DFT results

4H-SiC, substitutional S impurity at the C site next to a H interstitial (S_{C}–H_{i}), C_k site, net magnetic moment 0 μB when the charge is +3 and 1 μB when it is +2 by DD-r²SCAN (remark: a lower electronic state was found; it has rearranged away from the named sites; one charge is never the lowest (negative U); the pair isn't bound at some charges; one vibration describes it poorly; such values missed their lab check) => SHR in charge state +3, from the geometry of charge state +2 20, effective phonon frequency ħΩ for charge state +3 in the +3/+2 configuration coordinate diagram 133 meV, effective phonon frequency ħΩ for charge state +2 in the +3/+2 configuration coordinate diagram 80 meV
HfSiO4 (I4_1/amd), substitutional Mn impurity at the Hf site (Mn_{Hf}), total spin moment of 5 μB in the +2 charge state and 4 μB in the +1 charge state by r2SCAN meta-GGA (remark: the spin is unsure; one vibration describes it poorly; one charge would lose its carrier to a band; from an extrapolated curve; such values missed their lab check) => SHR in charge state +2, from the geometry of charge state +1 30
ZnSe, H interstitial (H_{i}), total spin moment of 1 μB in the 0 charge state and 0 μB in the -1 charge state by HISS (remark: one charge is never the lowest (negative U); one vibration describes it poorly; such values missed their lab check) => SHR in charge state 0, from the geometry of charge state -1 71, effective phonon frequency ħΩ for charge state 0 in the 0/-1 configuration coordinate diagram 14 meV, SHR in charge state -1, from the geometry of charge state 0 56, effective phonon frequency ħΩ for charge state -1 in the 0/-1 configuration coordinate diagram 19 meV, emission FWHM at 0 K for electron capture in charge state 0 0.19 eV, spectral width of the emission at T = 0 K (h⁺ capture, initial q = -1) 0.21 eV
alpha-quartz SiO2 (P3_221), substitutional F impurity at the O site next to a H interstitial (F_{O}–H_{i}), total magnetization (μB): 0 for q = +2, 1 for q = +1, metastable minimum for q = +1 by DD-r²SCAN (remark: one charge is never the lowest (negative U); the pair isn't bound at some charges; one vibration describes it poorly; from an extrapolated curve; such values missed their lab check) => SHR in charge state +1, from the geometry of charge state +2 120